Relaxed structures from a DFT study of interstitial Ga near the interface of amorphous Al2O3 on amorphous InGaZn4O7

They can include metastable forms and reference structures, such as a clean host or a free molecule. Learned potentials proposed many of the starting structures, and made any amorphous part.

A periodic cell (Al52Ga12In11O155Zn44, charge +2, net moment 1 μB), relaxed in HSE06:
274
Lattice="11 0 0 0 11 0 0 0 25.5228" pbc="T T T"
Al 3.631 1.358 0.019
Zn 3.601 4.405 0.045
Zn 0.557 1.349 0.138
O 5.531 3.881 0.16
O 8.578 7.786 0.181
Al 10.688 4.613 0.329
Zn 2.295 6.948 0.289
Zn 10.538 7.925 0.41
Zn 5.109 8.664 0.36
Ga 6.661 0.517 0.492
In 7.583 5.857 0.64
O 7.019 9.75 0.571
O 3.22 8.843 0.757
Zn 8.634 2.315 1.398
O 3.008 5.63 1.421
O 6.025 7.223 1.425
O 3.991 1.831 1.692
O 10.443 1.56 1.798
O 7.767 4.001 2.028
O 6.897 1.362 2.108
O 10.855 4.493 2.116
O 0.872 7.612 2.084
In 7.744 8.472 2.1
In 5.73 3.184 2.228
Zn 4.475 6.534 2.361
Zn 1.363 5.716 2.524
O 8.674 6.614 2.575
Zn 2.38 8.879 2.565
Zn 10.69 10.893 2.727
Ga 3.089 0.946 3.037
O 9.529 9.358 2.955
O 1.692 10.677 3.006
Zn 0.34 2.788 3.121
O 4.848 4.847 3.259
Zn 10.46 7.664 3.46
In 8.932 4.811 3.592
O 3.807 7.919 3.621
O 6.969 9.587 3.651
Zn 6.319 0.635 3.844
O 2.177 2.416 3.779
O 4.402 10.977 3.889
O 5.544 2.514 4.325
O 1.923 5.455 4.419
Zn 5.3 8.949 4.435
O 10.177 3.384 4.646
In 3.409 3.857 4.598
Ga 8.655 10.007 4.598
O 10.29 0.149 4.747
Zn 5.766 5.665 4.747
O 0.919 8.393 4.818
O 9.914 6.343 5.023
Zn 2.58 7.288 5.018
Zn 1.092 10.347 4.981
O 7.578 4.991 5.258
O 7.681 0.416 5.375
O 6.326 7.319 5.494
In 0.343 4.817 5.688
Zn 4.262 0.363 5.774
Ga 8.117 6.856 5.826
Zn 9.396 1.54 5.875
O 8.873 8.659 5.866
O 4.637 4.636 6.031
In 6.42 3.196 6.106
O 2.383 0.117 6.212
O 5.2 9.666 6.292
In 10.752 7.968 6.506
O 1.7 3.497 6.587
O 3.205 7.674 6.81
Zn 1.438 1.589 6.946
O 5.365 1.424 7.028
Zn 6.668 10.802 6.954
O 8.173 2.491 7.108
Zn 5.166 7.892 7.073
O 0.453 6.15 7.365
O 10.632 1.341 7.549
Zn 2.74 9.526 7.46
O 8.54 6.851 7.723
O 0.802 9.207 7.697
Zn 4.592 5.043 7.953
O 6.143 3.942 8.15
Zn 2.204 6.794 8.224
Ga 1.881 3.775 8.442
Zn 4.15 1.147 8.53
Zn 9.673 2.794 8.484
Zn 7.242 5.487 8.483
O 5.677 6.76 8.576
Zn 0.033 10.722 8.561
Zn 6.867 2.206 8.666
O 2.475 2.058 8.813
O 7.015 10.209 8.799
O 2.972 5.111 8.861
Zn 10.257 5.661 8.877
O 3.832 10.248 8.924
In 8.081 8.442 8.997
O 0.275 3.88 9.335
O 8.697 4.532 9.286
O 9.5 9.869 9.581
O 5.563 1.394 9.932
O 2.503 7.596 9.927
O 8.444 1.993 9.982
Zn 5.546 10.319 10.175
O 1.114 10.878 10.175
Ga 8.496 0.193 10.439
O 10.605 6.751 10.411
Zn 5.392 7.182 10.452
In 2.78 9.543 10.651
O 7.465 7.542 10.771
In 2.048 1.629 10.871
Ga 8.304 3.685 10.89
Ga 1.243 7.111 11.144
Zn 10.705 9.744 11.231
Ga 5.271 2.501 11.343
Zn 0.293 4.363 11.33
O 4.787 8.849 11.312
O 3.581 3.135 11.419
O 6.59 3.798 11.492
O 7.145 10.641 11.634
Zn 9.127 6.812 11.709
O 3.298 0.228 11.798
O 9.732 0.322 11.83
O 9.444 4.655 11.947
O 1.207 8.744 11.98
O 0.649 2.591 12.05
O 4.981 6.122 12.091
Zn 3.471 4.902 12.173
O 1.611 5.622 12.19
Zn 7.493 8.814 12.416
O 9.436 8.62 12.511
Ga 10.242 1.678 12.865
Zn 6.547 5.297 12.864
O 5.482 1.456 12.987
Ga 7.211 0.766 13.106
Zn 4.591 7.808 13.08
O 8.409 2.171 13.242
Al 3.943 0.44 13.373
O 8.074 6.326 13.624
Zn 0.022 8.69 13.621
Zn 9.69 5.213 13.907
O 2.862 7.426 13.958
Al 1.74 5.892 14.13
O 6.405 8.398 14.089
Zn 1.585 2.724 14.184
O 3.035 4.514 14.19
O 0.124 6.857 14.23
O 3.193 1.667 14.266
Zn 4.556 3.037 14.287
O 4.189 9.927 14.346
O 0.112 1.335 14.378
O 0.276 4.269 14.395
O 6.328 4.126 14.464
O 7.167 10.816 14.681
Ga 8.054 3.33 14.766
O 1.23 9.723 14.79
Al 7.648 7.404 15.007
Al 2.772 8.861 14.968
Al 5.763 9.815 15.282
Al 0.372 0.098 15.546
O 9.135 7.928 15.874
O 8.053 1.996 16.046
O 1.519 5.828 16.036
Al 10.943 6.93 16.004
O 9.706 10.514 15.972
Al 8.145 0.279 16.091
Al 5.936 4.885 16.127
O 4.392 5.802 16.084
O 1.888 3.238 16.197
Al 0.357 4.294 16.204
Al 3.188 4.439 16.189
O 4.736 3.306 16.262
O 6.918 6.434 16.27
O 9.995 5.55 16.541
O 5.322 0.217 16.589
O 3.146 8.383 16.609
O 6.403 8.958 16.7
O 0.944 0.577 17.043
O 7.429 4.177 17.017
Al 9.776 9.104 17.018
O 0.349 8.3 17.088
Al 4.797 1.807 17.224
O 10.691 3.124 17.305
Al 1.471 2.133 17.541
Al 3.579 6.555 17.523
Al 8.551 5.444 17.556
Al 7.806 2.556 17.728
O 7.705 0.071 17.803
Al 6.469 7.544 17.858
Al 1.923 8.698 17.881
O 3.237 1.593 17.959
O 3.137 4.812 17.971
Al 6.064 10.309 18.021
O 6.136 2.386 18.342
O 5.09 6.619 18.493
O 7.806 6.653 18.613
O 2.442 7.249 18.673
O 9.49 9.504 18.704
O 9.014 1.968 18.887
O 2.216 10.086 18.873
O 1.305 2.934 19.139
Al 10.393 3.208 19.077
O 9.175 4.588 19.06
O 5.993 8.885 19.098
O 5.064 0.197 19.341
Al 9.011 0.217 19.27
Al 3.283 0.433 19.271
Al 2.576 4.217 19.528
Al 5.723 3.169 19.854
O 6.488 4.741 20.094
O 1.167 5.331 20.084
Al 5.231 5.987 20.139
Al 10.014 8.542 20.081
O 3.967 3.151 20.167
Al 8.236 5.645 20.169
O 0.738 8.456 20.165
O 10.682 0.304 20.291
Al 2.03 6.997 20.366
O 9.387 7.013 20.476
Al 1.19 10.187 20.457
Al 5.041 8.696 20.593
O 7.785 10.961 20.558
O 3.608 5.615 20.667
O 2.449 0.455 20.835
Al 6.104 0.406 20.878
O 10.53 3.095 20.945
O 3.322 8.369 20.997
O 5.896 2.111 21.236
O 5.873 7.227 21.222
Al 0.622 4.383 21.436
O 9.489 9.224 21.636
Al 10.759 1.496 21.679
O 5.313 10.041 21.665
Al 4.205 2.672 21.915
O 8.402 5.576 22.026
O 2.233 3.783 22.081
O 1.853 6.66 22.154
Al 9.04 7.331 22.195
Al 8.426 10.553 22.23
O 0.943 10.11 22.386
O 9.253 1.187 22.539
Al 3.308 5.376 22.539
Al 2.344 0.351 22.618
O 3.946 1.18 22.831
Al 2.992 8.103 22.76
O 4.722 4.122 22.85
O 6.859 0.35 23.006
O 1.066 1.663 22.955
O 10.822 4.838 22.971
O 7.656 7.937 23.041
Al 5.988 7.256 23.108
O 4.224 6.867 23.188
Al 8.985 4.606 23.335
O 10.448 7.533 23.272
O 7.575 3.42 23.4
Al 10.624 9.345 23.391
Al 5.08 10.594 23.394
Al 7.904 1.702 23.548
O 3.269 9.864 23.49
Al 0.818 6.387 23.649
Al 1.647 3.311 23.798
O 8.98 9.985 23.893
Al 6.064 4.242 24.008
O 2.298 5.135 24.113
O 5.774 8.902 24.084
O 6.532 5.907 24.234
O 1.927 7.905 24.21
Al 7.723 8.921 24.552
O 3.003 2.764 24.796
Al 2.128 9.589 25.002
O 5.064 0.422 25.087
O 0.388 3.192 25.105
O 9.085 4.779 25.113
O 0.304 9.572 25.102
O 8.019 1.506 25.267
O 0.356 6.175 25.42
O 2.186 0.336 25.484

A periodic cell (Al52Ga12In11O155Zn44, charge +1), relaxed in HSE06:
274
Lattice="11 0 0 0 11 0 0 0 25.5228" pbc="T T T"
Al 3.618 1.363 0.012
Zn 3.588 4.411 0.038
Zn 0.542 1.352 0.132
O 5.52 3.884 0.163
O 8.564 7.784 0.177
Al 10.675 4.615 0.328
Zn 2.267 6.959 0.308
Zn 10.522 7.925 0.406
Zn 5.093 8.66 0.36
Ga 6.651 0.517 0.49
In 7.571 5.851 0.641
O 7.01 9.751 0.569
O 3.207 8.851 0.76
Zn 8.621 2.312 1.408
O 2.996 5.629 1.417
O 6.011 7.218 1.422
O 3.972 1.836 1.685
O 10.432 1.557 1.796
O 7.754 3.998 2.032
O 6.883 1.36 2.107
O 10.847 4.491 2.114
O 0.866 7.604 2.075
In 7.734 8.465 2.093
In 5.712 3.181 2.235
Zn 4.466 6.521 2.363
Zn 1.358 5.706 2.533
O 8.665 6.605 2.565
Zn 2.368 8.879 2.571
Zn 10.684 10.888 2.726
O 9.521 9.352 2.937
Ga 3.071 0.945 3.03
O 1.676 10.674 3.006
Zn 0.331 2.785 3.119
O 4.831 4.841 3.271
Zn 10.451 7.657 3.457
In 8.921 4.806 3.598
O 3.791 7.907 3.61
O 6.954 9.575 3.64
Zn 6.301 0.626 3.839
O 2.165 2.416 3.772
O 4.388 10.975 3.864
O 5.536 2.508 4.324
O 1.917 5.447 4.422
Zn 5.288 8.923 4.423
O 10.17 3.373 4.644
In 3.393 3.844 4.624
Ga 8.643 9.996 4.584
O 10.274 0.136 4.74
Zn 5.751 5.65 4.766
O 0.904 8.372 4.804
O 9.912 6.318 5.012
Zn 2.574 7.284 5.022
Zn 1.065 10.325 5.002
O 7.569 4.979 5.26
O 7.669 0.406 5.357
O 6.312 7.308 5.5
In 0.338 4.801 5.694
Zn 4.243 0.353 5.756
Ga 8.101 6.843 5.83
O 8.869 8.634 5.827
Zn 9.39 1.526 5.877
O 4.637 4.612 6.047
In 6.409 3.169 6.12
O 2.372 0.112 6.197
O 5.155 9.651 6.247
In 10.733 7.934 6.5
O 1.721 3.495 6.579
O 3.204 7.67 6.805
Zn 6.642 10.765 6.917
O 5.354 1.405 7.007
Zn 1.458 1.586 6.954
O 8.17 2.467 7.112
Zn 5.173 7.913 7.105
O 0.454 6.131 7.366
O 10.641 1.363 7.531
Zn 2.724 9.52 7.465
O 0.77 9.235 7.627
O 8.563 6.839 7.71
Zn 4.618 5.035 7.974
O 6.162 3.921 8.16
Zn 2.215 6.772 8.21
Ga 1.901 3.765 8.445
Zn 4.17 1.128 8.535
Zn 9.686 2.8 8.489
Zn 7.263 5.475 8.496
Zn 0.023 10.733 8.536
O 5.684 6.733 8.572
Zn 6.903 2.188 8.686
O 6.916 10.039 8.68
O 2.491 2.047 8.801
O 2.986 5.103 8.857
Zn 10.279 5.652 8.917
O 3.842 10.234 8.903
In 8.118 8.425 9.014
O 0.303 3.875 9.348
O 8.718 4.511 9.283
O 9.48 9.921 9.561
O 5.598 1.363 9.925
O 2.501 7.607 9.889
O 8.488 1.987 10
Zn 5.606 10.279 10.143
O 1.153 10.853 10.111
O 10.608 6.82 10.393
Zn 5.443 7.165 10.462
Ga 8.619 0.233 10.563
In 2.825 9.534 10.647
O 7.495 7.515 10.765
In 2.038 1.611 10.864
Ga 8.332 3.676 10.915
Ga 1.267 7.11 11.131
Zn 10.765 9.688 11.173
Ga 5.288 2.487 11.335
O 4.821 8.845 11.302
O 3.597 3.124 11.392
Zn 0.343 4.35 11.364
O 6.606 3.79 11.476
O 7.213 10.617 11.626
O 3.267 0.221 11.814
O 9.921 0.31 11.836
Zn 9.173 6.796 11.768
O 9.495 4.66 11.923
O 1.262 8.739 11.975
O 0.683 2.585 12.08
O 5.006 6.113 12.086
Zn 3.502 4.885 12.196
O 1.645 5.628 12.165
Zn 7.519 8.769 12.418
O 9.476 8.655 12.471
Ga 10.256 1.688 12.912
Zn 6.573 5.282 12.892
O 5.478 1.418 12.954
Ga 7.19 0.734 13.119
Zn 4.608 7.783 13.09
O 8.409 2.091 13.173
Al 3.937 0.449 13.376
O 8.084 6.405 13.546
Zn 0.043 8.724 13.609
Zn 9.612 5.019 13.96
O 2.88 7.432 13.957
Al 1.72 5.884 14.138
O 6.394 8.4 14.095
Zn 1.624 2.77 14.184
O 3.081 4.538 14.198
O 3.222 1.695 14.273
Zn 4.592 3.056 14.297
O 0.166 6.926 14.251
O 4.183 9.94 14.345
O 0.121 1.416 14.442
O 0.422 4.395 14.372
O 6.289 4.124 14.461
O 7.157 10.794 14.697
Ga 8.161 3.369 14.761
O 1.244 9.777 14.78
Al 7.667 7.4 14.979
Al 2.767 8.873 14.953
Al 5.747 9.803 15.283
Al 0.378 0.134 15.562
O 9.122 7.964 15.87
O 7.972 2.004 16.046
Al 10.964 6.961 16.003
O 9.705 10.556 15.978
Al 8.128 0.298 16.094
Al 5.954 4.878 16.117
O 4.419 5.818 16.109
O 1.561 5.872 16.079
O 1.906 3.263 16.209
Al 0.387 4.34 16.204
Al 3.215 4.454 16.194
O 4.736 3.313 16.291
O 6.962 6.427 16.26
O 5.306 0.216 16.597
O 10.035 5.595 16.59
O 3.141 8.408 16.602
O 6.344 8.944 16.712
Al 9.768 9.132 17.009
O 0.945 0.593 17.069
O 7.386 4.198 17.096
O 0.347 8.343 17.082
Al 4.788 1.808 17.224
O 10.711 3.151 17.294
Al 1.466 2.16 17.541
Al 8.545 5.462 17.54
Al 3.561 6.568 17.518
Al 7.774 2.57 17.721
O 7.695 0.042 17.804
Al 6.463 7.543 17.859
Al 1.922 8.72 17.865
O 3.23 1.605 17.971
O 3.148 4.825 17.987
Al 6.046 10.297 18.015
O 6.121 2.353 18.369
O 5.07 6.653 18.509
O 7.796 6.659 18.621
O 2.428 7.272 18.672
O 9.493 9.513 18.706
O 9.007 1.972 18.86
O 2.198 10.09 18.884
Al 10.381 3.222 19.059
O 9.178 4.603 19.061
O 6.02 8.893 19.121
O 1.297 2.948 19.15
O 5.037 0.175 19.345
Al 8.994 0.223 19.257
Al 3.263 0.438 19.271
Al 2.572 4.228 19.531
Al 5.71 3.171 19.857
O 6.474 4.743 20.103
O 1.161 5.345 20.089
Al 5.222 5.993 20.138
Al 10.004 8.548 20.081
O 3.956 3.156 20.178
Al 8.23 5.65 20.159
O 0.726 8.462 20.193
O 10.668 0.31 20.297
Al 2.018 7.012 20.364
O 9.379 7.02 20.48
Al 1.175 10.194 20.46
Al 5.042 8.699 20.593
O 7.777 10.98 20.562
O 3.602 5.619 20.676
O 2.436 0.461 20.842
Al 6.087 0.404 20.854
O 10.51 3.1 20.94
O 3.322 8.374 21.003
O 5.88 2.104 21.24
O 5.862 7.227 21.232
Al 0.608 4.384 21.426
O 9.473 9.23 21.639
Al 10.745 1.504 21.675
O 5.315 10.044 21.671
Al 4.196 2.67 21.918
O 8.392 5.579 22.024
O 2.218 3.789 22.081
O 1.847 6.67 22.156
Al 9.029 7.334 22.194
Al 8.414 10.563 22.231
O 0.931 10.118 22.396
O 9.245 1.194 22.547
Al 3.296 5.379 22.536
Al 2.329 0.355 22.623
O 3.932 1.183 22.842
Al 2.986 8.103 22.762
O 4.708 4.12 22.858
O 6.854 0.348 23.029
O 1.051 1.671 22.955
O 10.813 4.839 22.967
O 7.646 7.937 23.044
Al 5.978 7.255 23.108
O 4.214 6.865 23.198
Al 8.976 4.609 23.33
O 10.438 7.536 23.273
O 7.563 3.422 23.401
Al 10.611 9.348 23.39
Al 5.074 10.598 23.394
O 3.262 9.865 23.491
Al 7.894 1.705 23.555
Al 0.811 6.39 23.647
Al 1.631 3.318 23.793
O 8.971 9.987 23.896
Al 6.052 4.242 24.009
O 2.283 5.137 24.111
O 5.763 8.901 24.087
O 6.523 5.906 24.235
O 1.919 7.906 24.215
Al 7.711 8.924 24.55
O 2.986 2.77 24.794
Al 2.117 9.59 25
O 5.051 0.423 25.09
O 0.373 3.194 25.102
O 9.074 4.779 25.111
O 0.292 9.572 25.105
O 8.012 1.511 25.274
O 0.339 6.176 25.416
O 2.172 0.34 25.473

A periodic cell (Al52Ga11In11O155Zn44), relaxed in r2SCAN:
273
Lattice="11 0 0 0 11 0 0 0 25.5228" pbc="T T T"
O 2.171 0.324 0.013
Zn 3.576 4.4 0.047
Al 3.614 1.35 0.063
Zn 0.54 1.324 0.189
O 5.517 3.88 0.176
O 8.563 7.768 0.179
Al 10.677 4.585 0.345
Zn 2.263 6.96 0.357
Zn 10.521 7.913 0.419
Zn 5.091 8.65 0.376
Ga 6.646 0.512 0.511
In 7.563 5.827 0.648
O 7.005 9.741 0.582
O 3.214 8.848 0.792
Zn 8.618 2.306 1.444
O 2.991 5.605 1.442
O 6.013 7.203 1.436
O 3.962 1.843 1.727
O 10.422 1.548 1.835
O 6.879 1.356 2.134
O 7.748 3.993 2.056
O 10.844 4.473 2.137
O 0.878 7.602 2.074
In 7.745 8.459 2.114
In 5.693 3.182 2.268
Zn 4.466 6.512 2.38
Zn 1.351 5.699 2.565
O 8.709 6.609 2.577
Zn 2.368 8.884 2.617
Zn 10.714 10.885 2.787
O 9.536 9.355 2.963
Ga 3.061 0.933 3.078
O 1.675 10.663 3.054
Zn 0.334 2.772 3.151
O 4.834 4.851 3.312
Zn 10.463 7.651 3.473
In 8.929 4.809 3.627
O 3.801 7.899 3.625
O 6.957 9.573 3.662
O 2.151 2.412 3.806
Zn 6.309 0.611 3.865
O 4.403 10.949 3.862
O 5.495 2.49 4.361
O 1.919 5.457 4.442
Zn 5.281 8.926 4.447
Ga 8.648 10.004 4.611
O 10.175 3.354 4.678
In 3.387 3.834 4.688
O 10.282 0.144 4.785
Zn 5.727 5.702 4.801
O 0.913 8.352 4.804
O 9.917 6.311 5.051
Zn 2.592 7.282 5.05
Zn 1.04 10.303 5.149
O 7.556 4.998 5.273
O 7.672 0.421 5.379
O 6.317 7.335 5.554
In 0.342 4.803 5.735
Zn 4.31 0.415 5.753
O 8.87 8.638 5.848
Zn 9.424 1.567 5.889
Ga 8.1 6.852 5.893
In 6.431 3.199 6.133
O 4.645 4.645 6.089
O 2.439 0.188 6.177
O 5.166 9.688 6.25
In 10.738 7.93 6.532
O 1.785 3.537 6.599
O 3.243 7.721 6.814
O 5.422 1.414 7.037
Zn 1.5 1.614 6.979
Zn 6.692 10.745 6.956
O 8.213 2.514 7.106
Zn 5.247 8.009 7.199
O 0.503 6.154 7.407
O 0.743 9.45 7.433
Zn 2.748 9.569 7.45
O 10.68 1.46 7.552
O 8.632 6.842 7.762
Zn 4.662 5.058 8.015
O 6.197 3.937 8.177
Zn 2.288 6.77 8.189
Zn 4.198 1.149 8.535
Zn 9.701 2.883 8.507
Ga 1.951 3.806 8.481
Zn 7.298 5.479 8.603
O 5.717 6.734 8.59
O 6.893 9.834 8.635
Zn 0.019 10.815 8.564
Zn 6.96 2.211 8.691
O 2.526 2.076 8.804
O 3.04 5.143 8.929
Zn 10.268 5.683 8.946
O 3.869 10.259 8.877
In 8.321 8.436 9.159
O 0.355 3.94 9.39
O 8.752 4.512 9.363
O 9.539 10.059 9.681
O 2.382 7.734 9.807
O 5.642 1.361 9.907
O 8.528 2.026 9.973
O 1.174 10.919 10.119
Zn 5.734 10.324 10.152
O 10.475 7.03 10.306
Zn 5.515 7.246 10.444
In 2.874 9.596 10.639
Ga 8.759 0.384 10.74
In 2.033 1.679 10.889
O 7.509 7.597 10.882
Ga 8.361 3.612 11.069
Ga 1.152 7.244 11.056
Ga 5.315 2.535 11.285
O 3.616 3.161 11.343
O 6.564 3.901 11.334
O 4.868 8.93 11.283
Zn 0.341 4.423 11.385
Zn 10.861 9.934 11.366
O 7.294 10.783 11.707
O 3.293 0.281 11.82
O 9.505 4.801 11.923
Zn 9.175 6.841 11.872
O 10.033 0.545 12.021
O 4.918 6.198 12
O 1.304 8.812 12.011
Zn 3.454 4.922 12.096
O 1.615 5.765 12.097
O 0.815 2.738 12.172
O 9.514 8.714 12.54
Zn 7.588 8.969 12.466
Zn 6.444 5.308 12.799
O 5.543 1.491 12.907
O 8.456 2.445 12.86
Zn 4.677 7.87 13.04
Ga 7.316 1.034 13.193
Ga 10.302 2.039 13.175
Al 4.044 0.463 13.35
O 8.031 6.268 13.628
Zn 0.085 8.749 13.662
O 2.965 7.475 13.945
Zn 9.188 4.803 13.953
Al 1.821 6.065 14.04
Zn 1.764 2.664 14.113
O 2.852 4.519 14.072
O 0.173 6.882 14.14
O 6.457 8.433 14.05
Zn 4.681 3.077 14.237
O 0.399 1.186 14.318
O 3.391 1.673 14.342
O 4.253 9.93 14.308
O 10.595 3.698 14.394
O 6.094 4.316 14.356
O 7.231 10.877 14.641
O 1.303 9.672 14.887
Al 7.613 7.366 14.983
Al 2.864 8.878 14.987
Al 5.833 9.862 15.238
Al 0.423 0.058 15.59
O 9.109 7.876 15.833
O 1.343 5.641 15.857
Al 10.834 6.826 15.889
O 9.746 10.451 15.926
O 8.18 2.018 15.989
Al 5.875 4.858 16.044
Al 8.234 0.344 16.067
O 1.79 3.165 16.095
Al 0.155 4.114 16.051
Al 3.063 4.424 16.133
O 4.278 5.792 16.057
O 6.84 6.44 16.247
O 4.644 3.325 16.252
O 9.838 5.439 16.384
O 5.301 0.197 16.542
O 3.151 8.334 16.624
O 6.358 8.933 16.658
Al 9.767 9.046 16.985
O 0.865 0.552 17.133
Al 4.751 1.799 17.136
O 7.259 4.205 17.108
O 0.307 8.159 17.058
O 10.696 3.081 17.357
Al 1.407 2.138 17.541
Al 8.465 5.404 17.514
Al 3.574 6.512 17.538
Al 7.767 2.56 17.573
Al 6.437 7.51 17.814
Al 1.874 8.627 17.841
O 7.713 10.973 17.758
O 3.198 1.572 17.913
O 3.014 4.791 17.931
Al 6.048 10.273 17.959
O 6.103 2.285 18.283
O 5.077 6.564 18.495
O 7.794 6.658 18.587
O 2.425 7.215 18.68
O 9.512 9.48 18.68
O 2.171 10.023 18.838
O 8.921 1.972 18.872
O 9.181 4.608 19.033
Al 10.322 3.18 19.085
O 5.973 8.851 19.069
Al 8.965 0.208 19.21
Al 3.236 0.385 19.2
O 1.286 2.89 19.185
O 5.011 0.124 19.301
Al 2.536 4.188 19.51
Al 5.738 3.131 19.769
O 3.976 3.158 20.13
O 6.489 4.708 20.096
O 1.142 5.321 20.101
Al 8.223 5.633 20.14
Al 5.226 5.947 20.144
Al 9.989 8.524 20.069
O 0.713 8.421 20.185
O 10.657 0.292 20.279
Al 2.005 6.98 20.373
Al 1.162 10.162 20.425
O 9.362 6.999 20.478
O 7.763 10.929 20.541
Al 5.029 8.677 20.573
O 3.592 5.604 20.672
O 2.439 0.416 20.795
Al 6.068 0.367 20.782
O 10.471 3.082 20.959
O 3.311 8.36 21.006
O 5.897 2.069 21.175
O 5.862 7.205 21.219
Al 0.593 4.353 21.432
O 9.473 9.208 21.637
Al 10.734 1.474 21.667
O 5.328 10.02 21.657
Al 4.237 2.648 21.865
O 8.388 5.553 22.027
O 2.211 3.768 22.077
O 1.843 6.655 22.172
Al 9.028 7.308 22.197
Al 8.395 10.535 22.221
O 0.936 10.084 22.375
O 9.237 1.163 22.545
Al 3.293 5.352 22.535
Al 2.341 0.328 22.579
O 3.948 1.162 22.789
O 4.718 4.094 22.837
Al 2.98 8.088 22.772
O 1.06 1.637 22.938
O 10.811 4.816 22.981
O 7.642 7.924 23.043
O 6.852 0.327 23.061
Al 5.974 7.239 23.106
O 4.213 6.844 23.194
Al 8.973 4.578 23.332
O 10.439 7.515 23.281
O 7.556 3.391 23.408
Al 10.609 9.334 23.383
Al 5.082 10.6 23.385
O 3.258 9.862 23.501
Al 7.903 1.675 23.578
Al 0.814 6.368 23.667
Al 1.643 3.274 23.794
O 8.968 9.968 23.896
Al 6.045 4.22 24.01
O 2.286 5.105 24.119
O 5.756 8.886 24.096
O 6.521 5.886 24.229
O 1.933 7.885 24.246
Al 7.705 8.912 24.555
O 3.012 2.741 24.789
Al 2.121 9.582 25.024
O 5.045 0.425 25.1
O 0.387 3.159 25.12
O 9.074 4.744 25.12
O 0.293 9.562 25.103
O 8.027 1.496 25.304
O 0.337 6.153 25.434
